Calculated properties

Within GGA-PBE, LiCoF$_{4}$ (P2$_{1}$/c) (+1% uniaxial strain along [010]) is found to have a longest F bond length in the first coordination shell of 2.040 angstrom and a mean ε$_{trans}$ of -0.322 %.